First-principles data

Task: estimate the HSE06 at r²SCAN's lattice result for N on O's site next to N on O's site in theta-Al2O3 (C2/m) (charge +2, at a 3-fold site of O, Ci symmetry).
Answer: N-N bond distance at the defect site 1.252 Å

Task: estimate the HSE06 on r²SCAN geometries result for a Zn atom (bonded to 3 O and 1 H; to 3 O without the defect; 1.73 Å from the defect) at interstitial H (charge -1; as H on metal; nearest metals Zn at 1.7 Å, Zn at 1.7 Å, Ga at 2.5 Å, Ga at 3.1 Å and Ga at 3.3 Å) in amorphous Ga-Zn-O with Ga:Zn = 2:1 (remark: such values missed their lab check; a learned potential made the glass; usually not the lowest form at this charge; includes a lasting rearrangement of the glass).
Answer: ⁶⁷Zn NMR quadrupolar coupling parameter C_Q 21.2 MHz

Task: estimate the RPBE//rev-vdW-DF2 result for the reaction Co(iPr-amd)2* → Co(CH3CH(CH2)NC(CH3)NCH(CH3)CH3)(iPr-amd)* + H* on Co/Si-terminated CoSi(100) precovered with 0.6 iPr-amd per nm² (1.56 nm² cell, iPr-amd: N,N'-diisopropylacetamidinate) (remark: the barrier may be far too high, as the path may not begin at the reactant's lowest pose; the clean surface was searched harder than the layer; may be bound too weakly, as this method favours another spin; it binds differently on the clean surface).
Answer: ΔE<sub>TS</sub> relative to the clean surface (gas-phase reference for both) 3.53 eV

Q: What does RPBE on rescaled rev-vdW-DF2 geometries give for Cu in place of one Ti atom 0.8 Å below the Si/Ti-terminated TiSi(210) surface (axes b < c < a) (remark: the same calculation in rev-vdW-DF2 missed its lab check on pure metals)?
A: The substitution energy of Cu for Ti relative to bulk Cu and bulk Ti is 1.95 eV and the ΔE<sub>seg</sub> (this site minus the equivalent site at 5.1 Å depth) is -0.80 eV.

Task: estimate the PBEsol result for the band of the bend of OH bonded to Si (mixed with the Si-O stretch of OH bonded to Si; motion of the slab's own bonds; 4 modes per cell) on dimerized Si(100)-(2×1) slab with one Si–OH and one Si–H bond per dimer (all Si–OH on the same side of the row) (1.2 nm² per periodic cell) (remark: not checked against measurements).
Answer: infrared intensity I<sub>⊥</sub> (per cell, field perpendicular to the surface plane) 56 km/mol

Task: estimate the rev-vdW-DF2 result for the band of the Si-O stretch of O bonded to Ru and Si (mixed with the bend of OH bonded to Ru and Si; one mode per cell) at the reacting site after the step O-Ru(EtCp)* + N2H4 → O-Ru(NHNH2)* + EtCpH (earlier: Ru(EtCp)(dmpd) binds at O-H and loses dmpd as Hdmpd; dmpd = 2,4-dimethylpentadienyl) on hydroxylated α-cristobalite SiO<sub>2</sub>(101) (single silanols, 4.9 OH/nm²) (1.6 nm² per periodic cell) (remark: such values missed their lab check in r2SCAN+rVV10; the product may have lower forms).
Answer: band position (harmonic approximation) 982 cm⁻¹

Q: What does PBEsol give for zinc and hafnium co-doped AlN, hexagonal BN-like polymorph with planarity enforced, 16.7% and 16.7% of cation sites respectively (film constrained in plane to the (0001) net of the wurtzite phase, equibiaxial strain 0%, alloy modeled by one Al<sub>32</sub>Zn<sub>8</sub>Hf<sub>8</sub>N<sub>48</sub> SQS) (remark: not checked against measurements)?
A: The lattice parameter a is 3.219 Å and the unit-cell edge c is 4.602 Å.

Q: What does r²SCAN+rVV10 on rescaled rev-vdW-DF2 geometries give for one As solute atom at a substitutional site 5.2 Å under the FM Ni(100) surface (remark: the same calculation in rev-vdW-DF2 missed its lab check on pure metals)?
A: The substitution energy ΔE<sub>sub</sub> (As source: AsH<sub>3</sub> gas minus 3/2 H<sub>2</sub>, Ni sink: bulk ferromagnetic Ni) is -1.09 eV.

Task: estimate the r²SCAN result for O-substituted AlP (F-43m, 3.12% O occupancy on the P site, 7.6×10²⁰ cm⁻³) (without spin-orbit coupling, r2SCAN cell size and shape kept as before doping, periodically spaced neutral dopants, local point group 3m) (remark: not checked against measurements; one dopant per cell can't show mixed charge states).
Answer: number of mobile carriers per dopant in the bands of the host 0.00

Q: What does r²SCAN on HSE06 geometries give for a defect pair of a N-on-O substitution and a N-on-O substitution in hafnium orthosilicate (#141) (spin-1/2 center with charge +1 and roughly C1 symmetry) (remark: a lower, rearranged state exists)?
A: The combined contribution of all hafnium atoms to the net spin magnetisation is 0.04 electrons, the combined contribution of all nitrogen atoms to the net spin magnetisation is 0.83 electrons, the combined contribution of all oxygen atoms to the net spin magnetisation is 0.10 electrons and the combined contribution of all silicon atoms to the net spin magnetisation is 0.03 electrons.

Q: What does HSE06 on r²SCAN geometries give for an O atom (bonded to 3 In; 3.58 Å from the defect) at an O vacancy (charge +2; the missing O was bonded to 3 In and 1 Zn; nearest metals In at 2.0 Å, Zn at 2.4 Å, In at 2.5 Å, In at 2.6 Å and Zn at 3.2 Å) in amorphous In-Zn oxide (In:Zn = 2:1) (remark: such values missed their lab check; a learned potential made the glass)?
A: The ¹⁷O quadrupole coupling constant (C_Q) is 5.91 MHz.

Q: What does RPBE on r²SCAN geometries give for a Si-on-Ru substitution in Ru<sub>2</sub>Al<sub>3</sub> (#139) (element-rich limits at μ<sub>i</sub> = μ<sub>i</sub>(pure element) or where a vacancy formation energy reaches zero, other compounds neglected) (remark: not checked against measurements; may not be converged with the cell's size)?
A: The heat of solution of bulk silicon at the Ru-rich limit is 2.03 eV and the heat of solution of bulk silicon at the Al-rich limit is 0.35 eV.

Q: What does r²SCAN on HSE06 geometries give for an Ag-on-Ti substitution in rutile titania (#136) (charge -2, spin 1/2, about C2h symmetry, nucleus: Ti with 6 O at 1.87 to 2.05 Å, 3.49 Å from the atom with the most spin, mean of 2 alike) (remark: not checked against measurements)?
A: The C<sub>Q</sub>(⁴⁷Ti) is -14.2 MHz.

Task: estimate the HSE06-D3(BJ)//r²SCAN+rVV10 with a ωB97M-V cluster correction result for the etch step (*N)2(*NH)SiCl + HF(g) → (*N)(*NH)SiClF + *NH (HF breaking the Si-N back bond (to *N)) on β-Si<sub>3</sub>N<sub>4</sub>(0001) with surface group densities of 6.0 nm⁻² for NH<sub>2</sub> and 6.0 nm⁻² for NH (A<sub>cell</sub> = 1.50 nm²) (remark: r2SCAN+rVV10 missed its lab check on barriers; a higher saddle may lie on the way; the saddle covers only a later part of the step).
Answer: activation barrier relative to the adsorbed reactants 1.73 eV and transition-state energy relative to the separated reactants 0.95 eV

Q: What does r²SCAN+rVV10//rev-vdW-DF2 give for cyclo[CCHCHCHCH] adsorbed on Al-terminated γ-TiAl(110) precovered with 15.3 Al per nm² (slab cell with a surface area of 1.37 nm²) (remark: the same calculation in rev-vdW-DF2 missed its lab check on clean surfaces; the slab's lower magnetic state isn't used)?
A: The E<sub>form</sub> using CH<sub>4</sub> gas and H<sub>2</sub> gas as references is 5.94 eV and the adsorption energy difference from the bare surface (positive if weaker) is -0.70 eV.

Q: What does HSE06 give for a Si atom (bonded to 3 N at 1.70 to 1.75 Å; 0.0 Å from the defect's centre; 5.1 Å into the amorphous Si3N4 from the interface at the N face (000-1) of GaN) at a Si dangling bond (backed by three N) (charge 0; spin moment 1 μB; 5.1 Å into the amorphous Si3N4 from the interface at the N face (000-1) of GaN) in a stack of polar-oriented GaN with Si<sub>3</sub>N<sub>4</sub> overlayers (remark: one small model of the interface)?
A: The ground-state intrinsic atomic orbital charge q<sub>IAO</sub> of Si is 1.09 e.

Task: estimate the r²SCAN result for Sn on N's site in TiN (Fm-3m).
Answer: Sn Bader charge -0.78 e, Sn magnetic moment 0 μB, V<sub>rel</sub> 20.9 Å³, nearest Sn–Ti separation 2.40 Å and nearest Sn–N separation 3.03 Å

Task: estimate the r²SCAN result for gallia(0001) (#167) (corundum lattice, 17.9 Å slab model relaxed with 1×1 periodicity, cleavage through a 0.60 Å gap between atomic layers, outermost layer Ga on each side, O atom 0.10 Å deeper than the outermost atom).
Answer: atomic displacement along the outward surface normal from the bulk-truncated position 0.02 Å, in-plane displacement from the bulk position 0.08 Å, Bader effective charge Q -1.26 e and nearest O–Ga separation 1.776 Å

Task: estimate the vdW-DF2 result for MoO2Cl2 adsorbed on bare Ag(111) (coverage 0.87 per nm², intact) (remark: the same calculation in r2SCAN+rVV10 missed its lab check).
Answer: ΔE<sub>ads</sub> (negative means binding) -0.51 eV

Q: What does transition-state theory on r²SCAN+rVV10 give for the reaction Si-N + HCl → Si-Cl + H-N of one molecule with one Si-N bond in glassy Hf<sub>2</sub>Si<sub>2</sub>O<sub>5</sub>N<sub>2</sub> (for one typical Si–N bond of length 1.72 Å, Si bound to 2 O and 2 N, departing N bound to 3 Si, Si–N–Si angles of 109° and 128° to this bond) (remark: not checked against measurements; a learned potential made the glass; other bonds change too; may be several orders of magnitude too high; the search is unsure in glasses with a metal; the attacked bond doesn't fully break; no tunnelling or back reaction)?
A: The log10 of the rate in s⁻¹, normalized per bond, at the equilibrium gas loading for 1 bar and 25 °C is -29.8.

Q: What does DD-PBE0 on HSE06 geometries give for a defect pair of a Fe-on-Ga substitution and a S-on-N substitution in hexagonal gallium(III) nitride (charge 0, spin 2, about Cs symmetry, nucleus: Ga with 4 N at 1.91 to 1.97 Å, 3.23 Å from the atom with the most spin, mean of 2 alike)?
A: The nuclear quadrupole coupling constant (NQCC) of gallium-69 is -10.4 MHz and the integrated spin magnetization in the atom's Voronoi volume is 0.008 electrons.

Q: What does harmonic transition-state theory on rev-vdW-DF2 give for the reaction SiH3Cl* → SiH2Cl* + H* on Si-terminated NbSi2(10-12) precovered with 3.9 N(CH3)2 per nm² (1.53 nm² cell) (remark: this method missed its lab check on clean surfaces' barriers; the layer rearranges into a higher form than its reference, and a lower one may exist)?
A: The base-10 logarithm of the per-site reverse rate constant in s⁻¹ at 300 °C and unit coverages is 5.0.

Task: estimate the HISS result for interstitial C near the interface of SiO2 on the polar faces of 4H-SiC (model 3) (5.4 Å into the 4H-SiC from interface 2, the C face, (000-1), of 4H-SiC against SiO2, bonded to 1 C + 2 Si at charge +2, bonded to 4 Si at charge -2, Fermi level at the VBM of 4H-SiC, against graphite) (remark: one site in one model; the defect moves or rebonds away from this site; its depth differs with its charge; not checked against measurements).
Answer: defect formation energy in charge state -2 13.00 eV

Task: estimate the r²SCAN+rVV10 result for ZrO<sub>2</sub> (polar orthorhombic Pca2₁) doped with Ga on 6.25% of the cation sublattice and charge-balanced by vacancies on 1.56% of O sites ((001)-oriented film at -1% epitaxial strain, biaxial, one Zr<sub>30</sub>Ga<sub>2</sub>O<sub>63</sub> special quasirandom structure, uniform switching through the Pbcm phase, oxygen ions passing through the cation planes) (remark: not checked against measurements).
Answer: ΔE<sub>sw</sub> (switching barrier) 119.6 meV per formula unit, energy difference between the reversed and initial states at fixed dopant positions 11.2 meV per formula unit and spontaneous polarization P<sub>s</sub> (half the switched charge along c) 70.7 μC/cm2

Task: estimate the PBEsol on HSE06 geometries result for a defect pair of a C-on-O substitution and a C-on-O substitution in monoclinic zirconium oxide (charge +1, spin 1/2, on the O site with 3 Zr at a mean 2.09 Å and the O site with 3 Zr at a mean 2.09 Å, about C1 symmetry, nucleus: Zr with 6 O at 2.04 to 2.29 Å and 1 C at 2.36 Å, 3.27 Å from the atom with the most spin).
Answer: integrated spin magnetization in the atom's Voronoi volume 0.060 electrons

Task: estimate the r²SCAN result for Bi_As at the Ga-core Lomer edge dislocation in gallium(III) arsenide (#216) (Burgers vector 1/2⟨110⟩, line along ⟨110⟩, glide plane (001), core structure: 5/7 ring, one defect per 16.0 Å of line) (remark: the crystal between the cell's cores is strongly sheared).
Answer: nearest-neighbor distance of Bi in bulk, q = 0 2.64 Å, q_Löwdin(Bi), bulk, defect charge 0 0.20 e and relaxation volume Ω<sub>rel</sub> in the bulk for charge state 0 15.7 Å³

Q: What does harmonic transition-state theory on rev-vdW-DF2 give for the elementary step HF* → F* + H* on the Al-terminated Al<sub>3</sub>Ti(110) surface bearing 15.0 pre-adsorbed F per nm² (slab cell with a surface area of 1.4 nm²) (remark: this method missed its lab check on clean surfaces' barriers; the surface itself rearranges; the layer rearranges into a lower form than its reference; the layer has a lower arrangement that the search missed; the barrier may be too high, as the path starts above the reactants' lowest state; counts from the reactant's rearranged layer; the top may be too high, as its layer is in a higher form than the reactant's; may include a further rebuilding of the surface; a lower path, on which other bonds change too, may exist; the saddle is mainly another motion than the bond's breaking)?
A: The log10 of the forward rate constant in s⁻¹ at 200 °C is -5.6, the log10 of the forward rate constant in s⁻¹ at 300 °C is -2.6 and the log10 of the forward rate constant in s⁻¹ at 400 °C is -0.6.

Task: estimate the HSE06 result for a Si dangling bond (backed by three Si, a centre of the Pb family) with added Cl near the interface of SiO2 on Si0.75Ge0.25(110) strained to Si (0.8 Å into the Si0.75Ge0.25 from interface 2) (remark: one site in one model; shallow levels aren't counted; a lower structure may be missing).
Answer: charge state stable throughout the band gap of Si<sub>0.75</sub>Ge<sub>0.25</sub> 0.00 e

Task: estimate the RPBE result for B solute at a Σ7 (111) twist boundary in fcc Cu (solute coverage of one atom per 1.16 nm²) (remark: only its sign in r2SCAN was checked against measurements).
Answer: Rice-Wang embrittlement energy per solute atom, signed negative for embrittlers and positive for cohesion enhancers, solute at its lowest-energy site on either fracture surface 0.28 eV

Task: estimate the binary-encounter-Bethe (BEB) theory on G0W0 levels//ωB97X-D3(BJ) result for gaseous RhMeF2 (name: difluoro(methyl)rhodium) (remark: not checked against measurements).
Answer: total electron-impact ionization cross section at 100 eV 11.0 Å², total electron-impact ionization cross section at 200 eV 9.48 Å², total electron-impact ionization cross section at 500 eV 5.99 Å² and total electron-impact ionization cross section at 1000 eV 3.74 Å²

Task: estimate the PBEsol result for vanadium at an interstitial site in cubic diamond (carbon) (most stable configuration on the diffusion path) (remark: the same calculation in r2SCAN missed its lab check).
Answer: charge-state +1 relaxation volume, Fermi level pinned to the valence band edge 18.1 Å³ and Ω<sub>rel</sub> for q = +1 with E<sub>F</sub> at the conduction-band minimum 18.9 Å³

Task: estimate the PBEsol on HSE06 geometries result for Ga on Si's site next to vanadium (V, which isn't a vacancy) on Si's site in 4H-SiC (P63mc) (4H polytype, charge -1, spin 1/2, on the hexagonal site of Si and the quasi-cubic site of Si, about Cs symmetry, nucleus: Si with 4 C at 1.86 to 1.89 Å, 3.1 Å from the atom with the most spin, mean of 4 alike) (remark: the isotropic part lacks core polarization).
Answer: ²⁹Si Fermi contact term -37.5 MHz and ²⁹Si anisotropic HFCC A<sub>aniso</sub> (A∥ = A<sub>iso</sub> + 2A_aniso) -1.61 MHz